Computed values

Crystal, Space group, Case, Theory, Remark, Calculated band gap [eV], experimental value
orthorhombic Cu₂SiSeTe₂, Cmc2₁, -, DFT-LDA, -, 0.3, -
CsAlSe2, Ama2, "(110) surface, 13.8 Å film", N12-SX, -, 3.4, -
trigonal manganese(II) fluorosulfate, P3̄, "two-dimensional crystal, 3 layers", HISS, -, 7.3, -
Mn2FeGa, F-43m, -, HISS, -, 0.0, -
Bi2Te2Se, P21/m, "(010) surface, 8.7 Å film", SG4, -, 0.6, Bi2Te2Se (R-3m): band gap = 0.3 eV (n-type)
monoclinic SnHf₄Se₉Te, Cm, "two-dimensional crystal, 2 layers", optPBE-vdW, doubtful: the gap is so narrow that the bands may be crossed or inverted, 0.1, -
tetragonal Co₃ZrSc₂, P4/mmm, -, HSEsol, -, 0.0, -
La4Co2Sn5, C2/m, -, r2SCAN meta-GGA, -, 0.0, -
trigonal CdScCsCl₆, P312, "(112̄0) surface plane, 10.0 Å film", HSE06 hybrid DFT, -, 4.8, -
Co5Pd, P-3m1, "(10-10) surface, 8.8 Å film", r2SCAN meta-GGA, -, 0.0, -
Ba3Al2GeSi, -, "(100) film, about 11 Å thick (on the ordered crystal's own axes), with Mg for the outermost Al", BEEF-vdW, -, 0.0, -
BeCdSe2, Pmn21, -, HSE06 hybrid DFT, -, 2.4, -
monoclinic Sn₂InAu₈, C2/m, "(100) surface plane, 14.7 Å film", HSE06 hybrid DFT, -, 0.0, -
orthorhombic RhTaP, Pnma, "(010) surface plane, 5.6 Å film", TASK, -, 0.0, "bulk RhTaP (C37 (Co2Si type), Pnma): band gap = 0 eV (a metal, no gap)"
trigonal Zn₂TlRbSb₂, P3̄m1, -, r2SCAN meta-GGA, -, 0.8, -
monoclinic Ag₄SbSe₄, C2/m, "(110) surface plane, 14.7 Å film", HSE06 hybrid DFT, -, 0.0, -